Formula	Symmetry	System	Method	Result
cubic perovskite NbBaO₃	-	-	HSE03	calculated band gap 0.00 eV
CuLiGeSe₃	P1	m/n superlattice, m = 2, n = 2	PBEsol	mean distance from Li to its 4 nearest neighbours 2.499 Å